- the reaction SiH3N(C(CH3)(NCH3))(CH3)* → SiH2N(C(CH3)(NCH3))(CH3)* + H* on Ru(10-15): r2SCAN+rVV10//rev-vdW-DF2 (remark: not checked against measurements) reaction energy for separately adsorbed reactants and products -0.30 eV
- otherwise clean Si(001)-(2×1) with all first-layer atoms being Ge, reaction SiCl2* → SiCl* + Cl* (decomposition of an adsorbed fragment; the group's Cl moves to a surface Ge atom that is two bonds from its site) bridging the two atoms of one dimer (Ge and Ge), surface cell area 2.36 nm²: RPBE//r2SCAN+rVV10 (remark: not checked against measurements) E_rxn 0.41 eV